Simulation summary

- B2NP (R3m): PBE volume 9 Å³ per atom
- PbSnSi6 (R3m), constrained to the SnGeSi6 lattice: GFN1-xTB (tight binding) (remark: without LO-TO splitting) highest zone-center phonon frequency 470 cm⁻¹
- lead zirconate titanate 50/50 (Pb2ZrTiO6) (P4/mmm), external pressure of 12 GPa: PBE volume 13 Å³ per atom
- Hg3Zn3Ga2 (Amm2): rev-vdW-DF2 (remark: doubtful: it includes the strain energy of another functional's geometry) formation energy 0.1 eV per atom
- TiZrHf2O8 (Cm): HSE06 computed smallest direct gap 3.665 eV
- SrGeN2 (P4/nmm): PBE computed band gap 0.0 eV
- LiMgP (P-62m): PET-OMat-S (machine-learned potential) (remark: without LO-TO splitting) highest zone-center phonon frequency 450 cm⁻¹
- MoSiC2 (P6_3mc): PET-OMat-S (machine-learned potential) elastic constant C44 56.24 GPa, Poisson's ratio (Hill average) 0.334, longitudinal speed of sound in a polycrystal 7.505 km/s, transverse speed of sound in a polycrystal 3.744 km/s, elastic Debye temperature 552.2 K